formula & symmetry & case & functional & remark & result \\
\hline
orthorhombic ZrTaSi$_2$ & Pmm2, orthorhombic & - & PET-MAD-S 1.6 (machine-learned potential) & doubtful: it relaxed to a cell whose proportions differ from the given one's by over 8% & G$_{Hill}$ 59.22 GPa; polycrystalline Young's modulus (Hill) 155.1 GPa \\
rhombohedral La$_2$ScAlO$_6$ & R$\bar{3}$, rhombohedral & - & MACE-MPA-0 (machine-learned potential) & - & G$_{Hill}$ 69.48 GPa; polycrystalline Young's modulus (Hill) 183.9 GPa; C$_{11}$ 295.8 GPa; C$_{12}$ 140.4 GPa; C$_{13}$ 100.2 GPa; C$_{33}$ 292.7 GPa \\
Zn3InScO6 & R3m & - & MACE-MPA-0+D3(BJ) (machine-learned potential) & - & G$_{Hill}$ 44.83 GPa; polycrystalline Young's modulus (Hill) 121.4 GPa; C$_{11}$ 214.3 GPa; C$_{12}$ 136.4 GPa; C$_{13}$ 86.70 GPa; C$_{33}$ 206.8 GPa \\
NbMo2 & Fmmm & - & PET-MAD-S 1.6 (machine-learned potential) & - & G$_{Hill}$ 76.98 GPa; polycrystalline Young's modulus (Hill) 199.1 GPa; ν$_H$ 0.293; aggregate compressional wave velocity V$_P$ 5.238 km/s; transverse sound velocity v$_t$ of the polycrystalline aggregate 2.834 km/s; Debye temperature derived from elastic moduli 370.2 K \\
rhombohedral Al$_2$PBi & R3m, rhombohedral & on the lattice of Al2PSb & PET-OMat-S (machine-learned potential) & - & G$_{Hill}$ 25.69 GPa; polycrystalline Young's modulus (Hill) 68.02 GPa; C$_{11}$ 101.2 GPa; C$_{12}$ 45.58 GPa; C$_{13}$ 42.22 GPa; C$_{33}$ 116.8 GPa \\
HfPtSe4 & P2/m & - & PET-MAD-S 1.6+D3(BJ) (machine-learned potential) & - & G$_{Hill}$ 20.37 GPa; polycrystalline Young's modulus (Hill) 51.44 GPa \\
cubic ScTaFe$_2$ & Fm$\bar{3}$m, cubic & - & GGA-PBEsol & - & G$_{Hill}$ 89.78 GPa; polycrystalline Young's modulus (Hill) 233.9 GPa; C$_{11}$ 374.1 GPa; C$_{12}$ 109.8 GPa; C$_{44}$ 69.00 GPa; ν$_H$ 0.303 \\
monoclinic ordered Ta$_{0.5}$Nb$_{0.5}$Al$_2$ & P2, monoclinic & - & PET-MAD-S 1.6 (machine-learned potential) & - & G$_{Hill}$ 30.58 GPa; polycrystalline Young's modulus (Hill) 84.55 GPa \\
Fe2Co3Pt & Cmmm & - & MACE-MPA-0 (machine-learned potential) & - & G$_{Hill}$ 50.56 GPa; polycrystalline Young's modulus (Hill) 140.2 GPa; ν$_H$ 0.386; aggregate compressional wave velocity V$_P$ 5.025 km/s; transverse sound velocity v$_t$ of the polycrystalline aggregate 2.165 km/s; Debye temperature derived from elastic moduli 314.6 K \\
tetragonal CdCaO$_2$ & P$\bar{4}$m2, tetragonal & - & PET-OMat-S (machine-learned potential) & - & G$_{Hill}$ 19.47 GPa; polycrystalline Young's modulus (Hill) 54.13 GPa; C$_{11}$ 123.9 GPa; C$_{12}$ 57.23 GPa; C$_{13}$ 75.35 GPa; C$_{33}$ 83.57 GPa \\
orthorhombic Ba$_2$CuCrF$_8$ & Fmmm, orthorhombic & - & PET-OMat-S (machine-learned potential) & - & G$_{Hill}$ 13.97 GPa; polycrystalline Young's modulus (Hill) 38.55 GPa \\
orthorhombic AuIn$_4$ & Ccce, orthorhombic & - & PET-OMAD-S (machine-learned potential) & - & G$_{Hill}$ 7.07 GPa; polycrystalline Young's modulus (Hill) 20.32 GPa; ν$_H$ 0.438; aggregate compressional wave velocity V$_P$ 2.663 km/s; transverse sound velocity v$_t$ of the polycrystalline aggregate 0.884 km/s; Debye temperature derived from elastic moduli 103.7 K \\
tetragonal ordered Mg$_2$Si$_{0.5}$Ge$_{0.5}$ & P4/mmm, tetragonal & - & SevenNet-l3i5 (machine-learned potential) & - & G$_{Hill}$ 24.48 GPa; polycrystalline Young's modulus (Hill) 64.16 GPa; C$_{11}$ 88.62 GPa; C$_{12}$ 39.49 GPa; C$_{13}$ 40.37 GPa; C$_{33}$ 90.44 GPa \\
cubic perovskite CsSnCl$_3$ & - & - & LDA & - & G$_{Hill}$ 12.03 GPa; polycrystalline Young's modulus (Hill) 32.51 GPa; C$_{11}$ 84.81 GPa; C$_{12}$ 12.12 GPa; C$_{44}$ 4.45 GPa \\
orthorhombic MnFe$_3$ & Cmmm, orthorhombic & - & MEAM (force field) & - & G$_{Hill}$ 46.88 GPa; polycrystalline Young's modulus (Hill) 128.4 GPa; ν$_H$ 0.369; aggregate compressional wave velocity V$_P$ 5.404 km/s; transverse sound velocity v$_t$ of the polycrystalline aggregate 2.460 km/s; Debye temperature derived from elastic moduli 361.4 K \\
wurtzite HgS & P6$_3$mc, hexagonal & - & Stillinger-Weber (force field) & - & G$_{Hill}$ 24.23 GPa; polycrystalline Young's modulus (Hill) 65.04 GPa; C$_{11}$ 102.7 GPa; C$_{12}$ 54.01 GPa; C$_{13}$ 49.01 GPa; C$_{33}$ 107.7 GPa \\